Computed values

- Br/Nb(110) with 4.3 Br atoms nm⁻² adsorbed on the originally clean surface, A = 0.92 nm² per surface cell: r²SCAN+rVV10 (remark: from a provisional projection) initial-state average ICOHP of the back bonds to Nb left unbroken, for surface Nb that gains 1 added Br neighbours -2.13 eV, mean ICOHP per intact Nb–Nb back bond in the modified surface, surface Nb carrying 1 added Br -2.06 eV